hydroxylated monoclinic HfO2(-111), with 2.3 terminal OH and 2.3 bridging OH per nm², reaction MoOCl4 → MoOCl3* + Cl*, 1.31 nm² cell
functional: r²SCAN+rVV10
remark: other bonds change too
Bader partial charge on the reacting Hf atom in the transition-state structure: 2.71 e
Bader partial charge on the reacting O atom in the transition-state structure: -1.13 e
Bader partial charge on the reacting Mo atom in the transition-state structure: 2.49 e
Bader partial charge on the reacting Cl atom in the transition-state structure: -0.64 e

bare (0001) face of cobalt, reaction MoCl5 → MoCl4* + Cl* at a full inhibitor layer of trimethoxy(propyl)silane (bound by Si(nPr)(OMe)3 → SiC6H15O3* + ½ H2; 1.4 per nm²), less one molecule per cell,, 1.47 nm² surface unit cell
functional: optB88-vdW//r²SCAN+rVV10
remark: not checked against measurements; its electronic state is in doubt; other bonds change too
reaction energy with the products still adsorbed, referenced to the separated reactants: -4.82 eV

a-SiO<sub>2</sub> (4.1 OH/nm²), bis(N,N'-diisopropylacetamidinato)manganese adsorbed on a full inhibitor layer of (dimethylamino)trimethylsilane (bound by SiMe3(NMe2) + H* → SiC3H9* + C2H7N; 2.8 per nm²), 1.45 nm² surface unit cell
functional: r²SCAN+rVV10
remark: one patch of a glass that a learned potential made; the slab has a lower form
d(N_mol···H_inh), shortest: 2.44 angstrom
Mn height of the precursor above the pristine layer's top heavy atom: 2.5 angstrom
net molecular charge in the adsorbed state (Bader partitioning): 0.02 e

bare TiN(100), bis(ethylcyclopentadienyl)ruthenium adsorbed on a full inhibitor layer of (dimethylamino)dimethyl(octyl)silane (bound by SiMe2(nOct)(NMe2) → SiC12H28N* + ½ H2; 1.1 per nm²), 1.78 nm² cell
functional: r²SCAN+rVV10
remark: its electronic state is in doubt
d(C_mol···H_inh), shortest: 2.50 angstrom
Ru height of the precursor above the pristine layer's top heavy atom: 1.7 angstrom
net molecular charge in the adsorbed state (Bader partitioning): 0.02 e

amorphous Al<sub>2</sub>O<sub>3</sub> at 7.2 OH·nm⁻² bearing the O-Co(C<sub>5</sub>H<sub>5</sub>)* species left when Cp2Co reacts with O-H* and gives off C5H6, reaction Co(C5H5)* + H2 → CoH* + CpH, 1.11 nm² surface unit cell
functional: optB88-vdW//r²SCAN+rVV10
remark: not checked against measurements; a spin crossing wasn't calculated; its electronic state is in doubt; one patch of a glass that a learned potential made; the precursor's own reaction is doubtful; the reference surface isn't in its lowest form; the reference surface relaxed to a lower form; the slab has a lower form; the surface rearranged as it relaxed
E<sub>TS</sub> − E(separated reactants): 0.22 eV

β-Si<sub>3</sub>N<sub>4</sub>(0001) functionalized with Si-H (6.0 nm⁻²) and NH (6.0 nm⁻²), reaction N-H* + Ru(EtCp)2 → N-Ru(EtCp)* + EtCpH (Ru(EtCp)2 = bis(ethylcyclopentadienyl)ruthenium), 1.50 nm² surface unit cell
functional: HSE06-D3(BJ)//r²SCAN+rVV10
remark: not checked against measurements; the gaseous product is hardly bound there
reaction energy with the products still adsorbed, referenced to the separated reactants: 1.99 eV

Mo(110)-(2×1)-O (0.5 ML, threefold hollow sites), reaction [C4H9S]* + MoO2Cl2 → Cl* + [C4H9S]MoO2Cl at a full inhibitor layer of butanethiol (bound by BuSH → C4H9S* + ½ H2; 5.0 per nm²), less one molecule per cell,, 1.82 nm² surface unit cell
functional: r²SCAN+rVV10
remark: not checked against measurements; the reference layer relaxed to a lower form
reaction energy with the products still adsorbed, referenced to the separated reactants: -0.83 eV

2×1 reconstruction of Si(100) with one NH<sub>2</sub> and one H coadsorbed on each dimer and NH<sub>2</sub> at the same end of every dimer in a row, reaction N-H* + Hf(MeCp)2Me(OMe) → N-Hf(MeCp)2Me* + MeOH (Hf(MeCp)2Me(OMe) = methoxo(methyl)bis(methylcyclopentadienyl)hafnium), 1.18 nm² surface unit cell
functional: HSE06-D3(BJ)//r²SCAN+rVV10
remark: r2SCAN+rVV10 missed its lab check on barriers; a lower path may exist
E<sub>TS</sub> − E(separated reactants): 0.20 eV

bare (110) face of tungsten, bis(acetylacetonato)dioxomolybdenum adsorbed on a full inhibitor layer of (dimethylamino)trimethylsilane (bound by SiMe3(NMe2) → SiC5H14N* + ½ H2; 2.0 per nm²), less one molecule per cell,, 1.48 nm² surface unit cell
functional: optB88-vdW//r²SCAN+rVV10
remark: not checked against measurements
energy of molecular adsorption, with negative values meaning bound: -4.69 eV

amorphous WO<sub>3</sub>, OH coverage 4.1 nm⁻² (native WOx model), reaction [C2H3O2]* + MoCl5 → Cl* + [C2H3O2]MoCl4 at a full inhibitor layer of acetic acid (bound by AcOH + OH* → C2H3O2* + H2O; 3.4 per nm²), less one molecule per cell,, 1.46 nm² surface unit cell
functional: HSE06-D3(BJ)//r²SCAN+rVV10
remark: not checked against measurements; one patch of a glass that a learned potential made
reaction energy with the products still adsorbed, referenced to the separated reactants: -0.70 eV
overall energy change of reaction from isolated reactants to isolated products: -0.01 eV

bare (111) face of copper, reaction Mn(EtCp)2 → Mn(EtCp)* + EtCp* (Mn(EtCp)2 = bis(ethylcyclopentadienyl)manganese), 0.88 nm² surface unit cell
functional: RPBE//r²SCAN+rVV10
remark: r2SCAN+rVV10 missed its lab check on barriers; crowded by its periodic images; the gas's spin state is unsure
E<sub>TS</sub> − E(separated reactants): 1.18 eV

bare (0001) face of ruthenium, reaction C3H7O* + H2 → iPrOH + H* at a full inhibitor layer of isopropanol (bound by iPrOH → C3H7O* + ½ H2; 3.8 per nm²), 1.57 nm² periodic slab, gas held at 10 Pa
functional: transition-state theory on r²SCAN+rVV10
remark: this method missed its lab check on layers' densities and losses; a lower path may exist
log10 of the reverse rate constant in s⁻¹ at 250 °C: 8.0
log10 of the reactive sticking probability at 250 °C: -4.6

hydroxylated wurtzite ZnO(0001) (5.6 bridging OH/nm²), reaction O-H* + HfCl4 → O-HfCl3* + HCl at a full inhibitor layer of aniline (bound by aniline + OH* → C6H6N* + H2O; 4.9 per nm²), less one molecule per cell,, 1.44 nm² surface unit cell
functional: r²SCAN+rVV10
remark: not checked against measurements; from a constrained structure, not a true saddle; the polar slab has an unscreened field; the reference layer relaxed to a lower form; the true top may be higher
E<sub>TS</sub> − E(separated reactants): 0.72 eV
E<sub>TS</sub> − E<sub>IS</sub>, with the adsorbed state as initial state (IS): 1.28 eV
shift of the transition-state energy by the inhibitor, inhibited less uninhibited surface, each at its best site: 3.58 eV

4H-SiC(0001), with one H on each top Si atom, MoCl5 adsorbed, 0.98 nm² cell
functional: HSE06-D3(BJ)//r²SCAN+rVV10
remark: not checked against measurements; on the hexagonally stacked one of this polytype's two terraces
energy of molecular adsorption, with negative values meaning bound: -0.56 eV

amorphous MoO<sub>3</sub>, OH coverage 4.1 nm⁻² (native MoOx model), bis(ethylcyclopentadienyl)ruthenium adsorbed on a full inhibitor layer of ethanol (bound by EtOH + OH* → C2H5O* + H2O; 3.4 per nm²), 1.46 nm² surface unit cell
functional: r²SCAN+rVV10
remark: not checked against measurements; its electronic state is in doubt; one patch of a glass that a learned potential made
energy of molecular adsorption, with negative values meaning bound: -1.06 eV

amorphous TiO<sub>2</sub> surface of 4.1 OH/nm² carrying the O-MoOCl<sub>3</sub>* product of the MoOCl<sub>4</sub> step O-H* + MoOCl<sub>4</sub> → O-MoOCl<sub>3</sub>* + HCl, reaction MoOCl3* + H2 → MoHCl3(OH)*, 1.46 nm² surface unit cell
functional: r²SCAN+rVV10
remark: not checked against measurements; one patch of a glass that a learned potential made
E<sub>TS</sub> − E<sub>IS</sub>, with the adsorbed state as initial state (IS): 1.72 eV
E<sub>TS</sub> − E(separated reactants): 1.65 eV
reaction energy with the products still adsorbed, referenced to the separated reactants: 0.58 eV

AlN(0001), with NH2 on three in four of the top Al atoms and NH3 on the rest, carrying the product of N-H* + Ru(acac)2(CO)2 → N-Ru(acac)(CO)2* + Hacac, reaction Ru(acac)(CO)2* + H2 → RuH(CO)2* + Hacac, 1.00 nm² surface unit cell
functional: r²SCAN+rVV10
remark: the polar slab has an unscreened field; the precursor's own reaction is doubtful
final-state (FS) bond length of the new Ru–H bond: 1.61 angstrom

bare Ir(111), reaction MoO2Cl2 → MoO2Cl* + Cl* at a full inhibitor layer of (dimethylamino)trimethylsilane (bound by SiMe3(NMe2) → SiC5H14N* + ½ H2; 1.9 per nm²), 1.59 nm² cell, gas at 10 Pa
functional: transition-state theory on rev-vdW-DF2//r²SCAN+rVV10
remark: not checked against measurements; from a constrained structure, not a true saddle; the inhibitors move aside, over an unknown barrier; the product can fall back, so it assumes a further step that takes 1 s; the top may be a constrained point on the way into the layer; with estimated vibrations
log10(net TOF / s⁻¹) at 250 °C, without competing reactions: -3.8
log10(net TOF / s⁻¹) at 400 °C, without competing reactions: -6.0
log10(net TOF / s⁻¹) at 550 °C, without competing reactions: -7.3

bare Cu(111) versus hydroxylated rutile SnO2(110), with 4.7 terminal OH and 4.7 bridging OH per nm², initial uptake of (cyclopentadienyl)tris(dimethylamido)hafnium with no inhibitor, precursor at 10 Pa
functional: transition-state theory on rev-vdW-DF2//r²SCAN+rVV10 (no better than guessing on published processes)
remark: this method missed its lab check on sticking probabilities; first steps on ideal surfaces, not a film's selectivity; this approach missed its lab check on selectivity; uptake on Cu(111) may be too high; uptake on SnO2 may be too high
log10 of the ratio of the uptake rate on Cu(111) to that on SnO<sub>2</sub> at 150 °C: -1.6
log10 of the ratio of the uptake rate on Cu(111) to that on SnO<sub>2</sub> at 250 °C: -2.5
log10 of the ratio of the uptake rate on Cu(111) to that on SnO<sub>2</sub> at 350 °C: -3.0

clean TiC(100), (cyclopentadienyl)tris(dimethylamido)hafnium adsorbed, 1.21 nm² surface unit cell
functional: r²SCAN+rVV10
shortest adsorbate–surface Hf–C distance (Hf of the adsorbate, C of the surface): 2.48 angstrom
shortest adsorbate–surface N–Ti distance (N of the adsorbate, Ti of the surface): 2.30 angstrom
largest relative Hf–N bond length change (elongation) in the adsorbed molecule: 12 %
net molecular charge in the adsorbed state (Bader partitioning): -0.15 e

bare NiAl(110), tetrakis(ethylmethylamido)hafnium adsorbed, 0.92 nm² cell, gas at 10 Pa
functional: transition-state theory on rev-vdW-DF2//r²SCAN+rVV10
remark: not checked against measurements; crowded by its periodic images
log10 θ<sub>eq</sub> of the intact molecule at 250 °C, neglecting reactions: -1.4

clean (001) surface of C54-TiSi<sub>2</sub>, reaction Si(nPr)(OMe)3 → C6H15O3Si* + H* (by C-H scission; Si(nPr)(OMe)3 = trimethoxy(propyl)silane), 1.57 nm² periodic slab, gas held at 10 Pa
functional: transition-state theory on r²SCAN+rVV10
remark: this method missed its lab check on sticking probabilities; a lower, reacted state exists; the slab has a lower form
log10 of the reverse rate constant in s⁻¹ at 250 °C: 11.6
log10 of the reactive sticking probability at 250 °C: 0.0

disordered RuO2 layer on Ru(0001), with 3.8 OH per nm² (a model of ruthenium's native oxide), reaction [C5H7O2]* + MoCl5 → Cl* + [C5H7O2]MoCl4* at a full inhibitor layer of acetylacetone (enol) (bound by Hacac + OH* → C5H7O2* + H2O; 2.5 per nm²), 1.57 nm² cell, gas at 10 Pa
functional: transition-state theory on r²SCAN+rVV10
remark: not checked against measurements; from a constrained structure, not a true saddle; one patch of a glass that a learned potential made; the product can fall back, so it assumes a further step that takes 1 s; the top may be a constrained point on the way into the layer; with estimated vibrations
log10(net TOF / s⁻¹) at 250 °C, without competing reactions: -17.9
log10(net TOF / s⁻¹) at 400 °C, without competing reactions: -16.6
log10(net TOF / s⁻¹) at 550 °C, without competing reactions: -16.2

wurtzite CoO(0001) with 5.7 bridging OH per nm² (a model of cobalt's native oxide), reaction O-H* + RuCpEt(CO)2 → O-RuEt(CO)2* + CpH (RuCpEt(CO)2 = dicarbonyl(cyclopentadienyl)(ethyl)ruthenium), 1.40 nm² cell
functional: optB88-vdW//r²SCAN+rVV10
remark: r2SCAN+rVV10 missed its lab check on barriers; this method nearly closes the oxide's gap
E<sub>TS</sub> − E<sub>IS</sub>, with the adsorbed state as initial state (IS): 0.97 eV
E<sub>TS</sub> − E(separated reactants): 0.17 eV